reduced-density amorphous InGaZnO4 (ρ = 5.53 g cm⁻³), Zn atom (bonded to 4 O; 3.30 Å from the defect) at an O vacancy holding two H (charge 0; as two H on metals; the missing O was bonded to 2 In and 2 Zn; nearest metals In at 2.0 Å, Zn at 2.2 Å, In at 2.3 Å, Zn at 2.5 Å and Zn at 3.5 Å)
functional: DFT-r2SCAN
remark: not checked against measurements; a learned potential made the glass; with the core hole its sign may differ
initial-state Zn 1s binding-energy shift (relative to its element's mean in the defect-free film): 0.06 eV
initial-state Zn 1s binding-energy shift (relative to the same atom without the defect): -0.30 eV

rutile GeO2 (P42/mnm, No. 136), B atom occupying an O lattice site (B_O)
functional: DFT-HSE06
remark: the host's gap may be too narrow
transition level above valence band (+1/-1): 3.37 eV
transition level below conduction band (+1/-1): 0.44 eV

Si substituting for Ga at the 180° domain wall on (21-30) in wurtzite GaN, IDB* inversion domain boundary, kinks every 2½ unit cells, wall step by motion of these kinks, defect charge +1, 1 defect per 87 Å² of wall
functional: HSE06 on r2SCAN+rVV10 geometries
remark: not checked against measurements
barrier for the same area of wall without the defect: 1.137 eV

monoclinic HfO2, Mg-H pair (Mg_Hf–H_i), charge 0, spin 1/2, about C1 symmetry, nucleus: O with 2 Hf at 2.06 to 2.10 Å and 1 O at 2.34 Å, with the most spin
functional: r2SCAN on HSE06 geometries
remark: this charge is never the stable one
quadrupole coupling eQVzz/h of ¹⁷O: -11.0 MHz
net spin on the atom (in its Voronoi cell): 0.636 electrons

bare Ru(0001), ordered monolayer of the thiol C10H5F17S (R-SH → RS* + ½ H2, R = 1H,1H,2H,2H-perfluorodecyl)
functional: r2SCAN+rVV10 on rev-vdW-DF2 geometries
remark: this kind of calculation missed its lab check
packing density with the lowest energy per molecule (out of 2.27, 2.65 and 3.17): 2.65 molecules/nm²

hydrogenated amorphous silicon carbide (SiC:H) with 42% H (modelled as Si40C44H60), reaction Si-Si + H2O → Si-OH + H-Si of one molecule with one Si-Si bond, at one 2.39 Å bond picked for a low transition state, with the attacked Si bonded to 2 C and 2 Si, and the leaving Si to 1 H, 2 C and 1 Si at angles of 98°, 116° and 116° to the bond
functional: r2SCAN on r2SCAN+rVV10 geometries
remark: the same calculation in r2SCAN+rVV10 missed its lab check on reaction energies; the glass is a bond-switching model
reaction energy (from the free gas and the empty glass, negative if favourable): -0.65 eV

the reaction MoBr4(g) + 4/3 (CH3)2NNH2(g) → Mo(s) + 4/3 CH3NCH2(g) + 2/3 N2(g) + 4 HBr(g)
functional: ωB97M(2) with measured sublimation enthalpies
remark: the same calculation in ωB97M-V missed its lab check
reaction enthalpy at 298 K: 0.24 eV

hydroxylated α-cristobalite SiO2(101) with 4.9 OH/nm² as single silanols, ordered monolayer of the aminosilane C16H37NSi (O-H* + R-SiMe2(NMe2) → O-SiMe2R* + HNMe2, R = dodecyl), packing density 2.45 molecules/nm², 2 per supercell
functional: rev-vdW-DF2
number of gauche bonds in the tails: 0 per cell
mean number of bonds to the surface: 1 per molecule
mean bond length from the molecule's Si to the surface's O: 1.69 Å